Simulation summary

* monoclinic W4Nb2TaNi in C2/m, #12: r²SCAN avg. NN distance at the Ni site (8 neighbors) 2.753 Å